shandite-type Rh3Pb2Se2, geometry optimized at the r²SCAN level / HSE / areal ballistic conductance for transport normal to the (0001) plane: 0.235 ×10¹⁵ S/m² / areal ballistic conductance for transport normal to the (10-10) plane: 0.258 ×10¹⁵ S/m² / areal ballistic conductance for transport normal to the (11-20) plane: 0.257 ×10¹⁵ S/m² / areal ballistic conductance for transport normal to the (10-11) plane: 0.260 ×10¹⁵ S/m²
hexagonal HfRhGe in P-62m, geometry optimized at the r²SCAN level / r2SCAN with spin–orbit coupling / areal ballistic conductance for transport normal to the (0001) plane: 0.458 ×10¹⁵ S/m² / areal ballistic conductance for transport normal to the (10-10) plane: 0.305 ×10¹⁵ S/m² / areal ballistic conductance for transport normal to the (11-20) plane: 0.309 ×10¹⁵ S/m² / areal ballistic conductance for transport normal to the (10-11) plane: 0.448 ×10¹⁵ S/m²
orthorhombic Sr3In4Pb in Cmcm, r²SCAN geometry, a < b < c setting / GGA-PBEsol / areal ballistic conductance for transport normal to the (001) plane: 0.0959 ×10¹⁵ S/m² / areal ballistic conductance for transport normal to the (100) plane: 0.148 ×10¹⁵ S/m² / areal ballistic conductance for transport normal to the (010) plane: 0.111 ×10¹⁵ S/m² / areal ballistic conductance for transport normal to the (110) plane: 0.143 ×10¹⁵ S/m² / areal ballistic conductance for transport normal to the (101) plane: 0.146 ×10¹⁵ S/m² / areal ballistic conductance for transport normal to the (011) plane: 0.109 ×10¹⁵ S/m²
eta-AuSn4 in Ccce, r2SCAN-optimized geometry with lattice parameters c < a < b / LAK / areal ballistic conductance for transport normal to the (111) plane: 0.498 ×10¹⁵ S/m²
orthorhombic La3Ni3Zn in Cmcm, r²SCAN geometry, a < b < c setting / r2SCAN with spin–orbit coupling / areal ballistic conductance for transport normal to the (111) plane: 0.411 ×10¹⁵ S/m²
hexagonal Hf5Si3 in P6_3/mcm, geometry optimized at the r²SCAN level / GGA-PBEsol / areal ballistic conductance for transport normal to the (0001) plane: 0.377 ×10¹⁵ S/m² / areal ballistic conductance for transport normal to the (10-10) plane: 0.267 ×10¹⁵ S/m² / areal ballistic conductance for transport normal to the (11-20) plane: 0.266 ×10¹⁵ S/m² / areal ballistic conductance for transport normal to the (10-11) plane: 0.360 ×10¹⁵ S/m²
B2 NiAl in Pm-3m / GGA-PBEsol (remark: not checked against measurements) / areal ballistic conductance for transport normal to the (001) plane: 0.993 ×10¹⁵ S/m² / areal ballistic conductance for transport normal to the (110) plane: 1.03 ×10¹⁵ S/m² / areal ballistic conductance for transport normal to the (111) plane: 1.08 ×10¹⁵ S/m² / ⟨G/A⟩ in the ballistic limit, averaged over all plane normals: 1.04 ×10¹⁵ S/m²
V2H in I41/amd, r2SCAN structure / LAK / areal ballistic conductance for transport normal to the (001) plane: 0.803 ×10¹⁵ S/m² / areal ballistic conductance for transport normal to the (100) plane: 1.04 ×10¹⁵ S/m² / areal ballistic conductance for transport normal to the (110) plane: 1.00 ×10¹⁵ S/m² / areal ballistic conductance for transport normal to the (101) plane: 0.938 ×10¹⁵ S/m² / areal ballistic conductance for transport normal to the (111) plane: 0.968 ×10¹⁵ S/m²
orthorhombic Ca2MgPd2 in Immm, r²SCAN geometry, a < b < c setting / LAK / areal ballistic conductance for transport normal to the (001) plane: 0.438 ×10¹⁵ S/m² / areal ballistic conductance for transport normal to the (100) plane: 0.543 ×10¹⁵ S/m² / areal ballistic conductance for transport normal to the (010) plane: 0.519 ×10¹⁵ S/m² / areal ballistic conductance for transport normal to the (110) plane: 0.553 ×10¹⁵ S/m² / areal ballistic conductance for transport normal to the (101) plane: 0.560 ×10¹⁵ S/m² / areal ballistic conductance for transport normal to the (011) plane: 0.513 ×10¹⁵ S/m²
cubic Ag2ScAl in Fm-3m / HSE (remark: not checked against measurements) / areal ballistic conductance for transport normal to the (001) plane: 0.483 ×10¹⁵ S/m² / areal ballistic conductance for transport normal to the (110) plane: 0.499 ×10¹⁵ S/m² / areal ballistic conductance for transport normal to the (111) plane: 0.532 ×10¹⁵ S/m² / ⟨G/A⟩ in the ballistic limit, averaged over all plane normals: 0.508 ×10¹⁵ S/m²
tetragonal Pd5HgSe in P4/mmm, geometry optimized at the r²SCAN level / GGA-PBEsol / areal ballistic conductance for transport normal to the (001) plane: 0.280 ×10¹⁵ S/m² / areal ballistic conductance for transport normal to the (100) plane: 0.260 ×10¹⁵ S/m² / areal ballistic conductance for transport normal to the (110) plane: 0.275 ×10¹⁵ S/m² / areal ballistic conductance for transport normal to the (101) plane: 0.276 ×10¹⁵ S/m² / areal ballistic conductance for transport normal to the (111) plane: 0.275 ×10¹⁵ S/m²
orthorhombic NiPd2Te2 in Ibam, r2SCAN-optimized geometry with lattice parameters c < a < b / LAK / areal ballistic conductance for transport normal to the (001) plane: 0.426 ×10¹⁵ S/m² / areal ballistic conductance for transport normal to the (100) plane: 0.417 ×10¹⁵ S/m² / areal ballistic conductance for transport normal to the (010) plane: 0.438 ×10¹⁵ S/m² / areal ballistic conductance for transport normal to the (110) plane: 0.440 ×10¹⁵ S/m² / areal ballistic conductance for transport normal to the (101) plane: 0.424 ×10¹⁵ S/m² / areal ballistic conductance for transport normal to the (011) plane: 0.435 ×10¹⁵ S/m²
VIr3 in Pm-3m / HSE (remark: not checked against measurements; this method has a lower state, which isn't used) / areal ballistic conductance for transport normal to the (001) plane: 0.669 ×10¹⁵ S/m² / areal ballistic conductance for transport normal to the (110) plane: 0.652 ×10¹⁵ S/m² / areal ballistic conductance for transport normal to the (111) plane: 0.668 ×10¹⁵ S/m² / ⟨G/A⟩ in the ballistic limit, averaged over all plane normals: 0.661 ×10¹⁵ S/m²
V2GeC in P63/mmc, r2SCAN structure / GGA-PBEsol / areal ballistic conductance for transport normal to the (0001) plane: 0.700 ×10¹⁵ S/m² / areal ballistic conductance for transport normal to the (10-10) plane: 0.736 ×10¹⁵ S/m² / areal ballistic conductance for transport normal to the (11-20) plane: 0.734 ×10¹⁵ S/m² / areal ballistic conductance for transport normal to the (10-11) plane: 0.734 ×10¹⁵ S/m²
ScPtGa in Pnma, r2SCAN structure, axes b < a < c / LAK / areal ballistic conductance for transport normal to the (001) plane: 0.387 ×10¹⁵ S/m² / areal ballistic conductance for transport normal to the (100) plane: 0.636 ×10¹⁵ S/m² / areal ballistic conductance for transport normal to the (010) plane: 0.526 ×10¹⁵ S/m² / areal ballistic conductance for transport normal to the (110) plane: 0.603 ×10¹⁵ S/m² / areal ballistic conductance for transport normal to the (101) plane: 0.588 ×10¹⁵ S/m² / areal ballistic conductance for transport normal to the (011) plane: 0.501 ×10¹⁵ S/m²
orthorhombic Lu6Ni2Sn in Immm, r²SCAN geometry, a < b < c setting / r2SCAN with spin–orbit coupling / areal ballistic conductance for transport normal to the (111) plane: 0.160 ×10¹⁵ S/m²
orthorhombic LiCaGe2 in Pnma, r²SCAN meta-GGA geometry, axes labelled c, a, b from longest to shortest / HSE / areal ballistic conductance for transport normal to the (111) plane: 0.318 ×10¹⁵ S/m²
fluorite-type PtSn2, geometry optimized at the r²SCAN level / r2SCAN with spin–orbit coupling / areal ballistic conductance for transport normal to the (001) plane: 0.449 ×10¹⁵ S/m² / areal ballistic conductance for transport normal to the (110) plane: 0.480 ×10¹⁵ S/m² / areal ballistic conductance for transport normal to the (111) plane: 0.506 ×10¹⁵ S/m²
CsCl-type RhAl / TASK (remark: not checked against measurements) / areal ballistic conductance for transport normal to the (001) plane: 0.484 ×10¹⁵ S/m² / areal ballistic conductance for transport normal to the (110) plane: 0.428 ×10¹⁵ S/m² / areal ballistic conductance for transport normal to the (111) plane: 0.434 ×10¹⁵ S/m² / ⟨G/A⟩ in the ballistic limit, averaged over all plane normals: 0.447 ×10¹⁵ S/m²
orthorhombic Y3AlC3 in Pmma, r²SCAN meta-GGA geometry, axes labelled c, a, b from longest to shortest / GGA-PBEsol (remark: without dispersion, so weakly bound layers or chains may lie too far apart) / areal ballistic conductance for transport normal to the (001) plane: 0.180 ×10¹⁵ S/m² / areal ballistic conductance for transport normal to the (100) plane: 0.298 ×10¹⁵ S/m² / areal ballistic conductance for transport normal to the (010) plane: 0.336 ×10¹⁵ S/m² / areal ballistic conductance for transport normal to the (110) plane: 0.365 ×10¹⁵ S/m² / areal ballistic conductance for transport normal to the (101) plane: 0.279 ×10¹⁵ S/m² / areal ballistic conductance for transport normal to the (011) plane: 0.325 ×10¹⁵ S/m²
Rh2B in Pnma, r2SCAN structure, axes b < a < c / LAK / areal ballistic conductance for transport normal to the (001) plane: 0.482 ×10¹⁵ S/m² / areal ballistic conductance for transport normal to the (100) plane: 0.624 ×10¹⁵ S/m² / areal ballistic conductance for transport normal to the (010) plane: 0.678 ×10¹⁵ S/m² / areal ballistic conductance for transport normal to the (110) plane: 0.665 ×10¹⁵ S/m² / areal ballistic conductance for transport normal to the (101) plane: 0.600 ×10¹⁵ S/m² / areal ballistic conductance for transport normal to the (011) plane: 0.650 ×10¹⁵ S/m²
cubic Laves phase Al2Lu in Fd-3m, r2SCAN structure / r2SCAN with spin–orbit coupling / areal ballistic conductance for transport normal to the (001) plane: 0.510 ×10¹⁵ S/m² / areal ballistic conductance for transport normal to the (110) plane: 0.527 ×10¹⁵ S/m² / areal ballistic conductance for transport normal to the (111) plane: 0.535 ×10¹⁵ S/m²
stage-1 LiC6 / HSE (remark: not checked against measurements) / areal ballistic conductance for transport normal to the (0001) plane: 0.317 ×10¹⁵ S/m² / areal ballistic conductance for transport normal to the (10-10) plane: 0.704 ×10¹⁵ S/m² / areal ballistic conductance for transport normal to the (11-20) plane: 0.694 ×10¹⁵ S/m² / areal ballistic conductance for transport normal to the (10-11) plane: 0.537 ×10¹⁵ S/m² / ⟨G/A⟩ in the ballistic limit, averaged over all plane normals: 0.588 ×10¹⁵ S/m²
hexagonal PtPb in P6_3/mmc / LAK (remark: not checked against measurements) / areal ballistic conductance for transport normal to the (0001) plane: 0.598 ×10¹⁵ S/m² / areal ballistic conductance for transport normal to the (10-10) plane: 0.807 ×10¹⁵ S/m² / areal ballistic conductance for transport normal to the (11-20) plane: 0.803 ×10¹⁵ S/m² / areal ballistic conductance for transport normal to the (10-11) plane: 0.734 ×10¹⁵ S/m² / ⟨G/A⟩ in the ballistic limit, averaged over all plane normals: 0.730 ×10¹⁵ S/m²
orthorhombic Pd3Pb2As in Cmc2_1, structure relaxed with r2SCAN, axes chosen so that a > b > c / HSE / areal ballistic conductance for transport normal to the (111) plane: 0.315 ×10¹⁵ S/m²
B19 MoRh, r²SCAN meta-GGA geometry, axes labelled c, a, b from longest to shortest / GGA-PBEsol (remark: the lattice has imaginary phonons at 295 K in one or more functionals) / areal ballistic conductance for transport normal to the (001) plane: 0.943 ×10¹⁵ S/m² / areal ballistic conductance for transport normal to the (100) plane: 1.08 ×10¹⁵ S/m² / areal ballistic conductance for transport normal to the (010) plane: 1.26 ×10¹⁵ S/m² / areal ballistic conductance for transport normal to the (110) plane: 1.29 ×10¹⁵ S/m² / areal ballistic conductance for transport normal to the (101) plane: 1.10 ×10¹⁵ S/m² / areal ballistic conductance for transport normal to the (011) plane: 1.22 ×10¹⁵ S/m²
orthorhombic YCoC2 in Amm2, r²SCAN geometry, a < b < c setting / GGA-PBEsol / areal ballistic conductance for transport normal to the (111) plane: 0.315 ×10¹⁵ S/m²
Pd2B in Pnnm, r2SCAN structure, axes c < a < b / HSE / areal ballistic conductance for transport normal to the (111) plane: 0.539 ×10¹⁵ S/m²
LaRhIn2 in Cmcm, r2SCAN structure, axes a < c < b / LAK / areal ballistic conductance for transport normal to the (001) plane: 0.400 ×10¹⁵ S/m² / areal ballistic conductance for transport normal to the (100) plane: 0.336 ×10¹⁵ S/m² / areal ballistic conductance for transport normal to the (010) plane: 0.326 ×10¹⁵ S/m² / areal ballistic conductance for transport normal to the (110) plane: 0.346 ×10¹⁵ S/m² / areal ballistic conductance for transport normal to the (101) plane: 0.361 ×10¹⁵ S/m² / areal ballistic conductance for transport normal to the (011) plane: 0.392 ×10¹⁵ S/m²
hexagonal CaPt5 in P6/mmm / RPBE (remark: not checked against measurements) / areal ballistic conductance for transport normal to the (0001) plane: 0.710 ×10¹⁵ S/m² / areal ballistic conductance for transport normal to the (10-10) plane: 0.507 ×10¹⁵ S/m² / areal ballistic conductance for transport normal to the (11-20) plane: 0.518 ×10¹⁵ S/m² / areal ballistic conductance for transport normal to the (10-11) plane: 0.696 ×10¹⁵ S/m² / ⟨G/A⟩ in the ballistic limit, averaged over all plane normals: 0.632 ×10¹⁵ S/m²
orthorhombic Mg5Ga2 in Ibam, r2SCAN-optimized geometry with lattice parameters c < a < b / r2SCAN with spin–orbit coupling / areal ballistic conductance for transport normal to the (111) plane: 0.477 ×10¹⁵ S/m²
orthorhombic YNiGe3 in Cmmm, structure optimized with r2SCAN, axes chosen so that b > c > a / r²SCAN / areal ballistic conductance for transport normal to the (111) plane: 0.398 ×10¹⁵ S/m²